Compound & System & Method & Remark & Result \\
\hline
thermal ALD of Co on Co(0001) from Co(iPr-amd)2, then chd & doses: 10 Pa for 2 s then 100 Pa for 10 s, with 5 s purges, chd: 1,3-cyclohexadiene, iPr-amd: N,N'-diisopropylacetamidinate & a mean-field microkinetic model on optB88-vdW//rev-vdW-DF2 (worse than guessing on published processes) & this model missed its lab check; the precursor already loosens a ligand as it lands; the model has no sink for the precursor's carbon, so any that stays limits growth; saturation is unsure, as dense layers rebuild the surface; no growth of Co, with solid C favoured; that may be false, as this functional puts deposition too far uphill & net Co growth per cycle at 100 °C 0.00 atoms/nm²; net Co growth per cycle at 200 °C 0.00 atoms/nm²; net Co growth per cycle at 300 °C 0.00 atoms/nm²; net Co growth per cycle at 400 °C 0.00 atoms/nm² \\
thermal ALD of CoSi2 on Co/Si-terminated CoSi2(110) using CoH(PF3)4 and then Si2H6 & doses: 10 Pa for 2 s then 100 Pa for 10 s, with 5 s purges & a mean-field microkinetic model on r2SCAN+rVV10//rev-vdW-DF2 (worse than guessing on published processes) & this model missed its lab check; growth from the precursor alone may be false; some by-products' volatility is assumed; no growth of CoSi2, with solid SiP favoured; that may be false, as this functional puts deposition too far uphill & net Co growth per cycle at 100 °C 0.00 atoms/nm²; net Si growth per cycle at 100 °C 0.00 atoms/nm²; net Co growth per cycle at 300 °C 0.00 atoms/nm²; net Si growth per cycle at 300 °C 0.00 atoms/nm² \\